DFT results

| Crystal | Space group | Functional | G [GPa] | Tensile modulus [GPa] |
|---|---|---|---|---|
| Ba2Ru7O18 | P-1 | r2SCAN | 71 | 180 |